Simulation summary

We ran ωB97M-V/SMD//B3LYP-D4 on the formation of SiF(OH)2(CH3) and SiH3(OH) from Si(OH)2(CH3)(OSiH3) and HF in aqueous solution (1 mol dm⁻³ in pure water, undissociated forms, no explicit solvent) (remark: checked against only a few measurements; the continuum hydrates HF too weakly) and found that its Gibbs energy of reaction at 25 °C is -34.7 kJ/mol and its electronic energy of reaction is -27.6 kJ/mol.
When the aqueous H2O + SiF3(OAs(OH)2) reaction that gives As(OH)3 + SiF3(OH) (1 mol dm⁻³ in pure water, undissociated forms, no explicit solvent) is calculated with ωB97M-V/SMD//B3LYP-D4 (remark: checked against only a few measurements), the Gibbs energy of reaction at 25 °C is -2.4 kJ/mol and the electronic energy of reaction is 19.3 kJ/mol.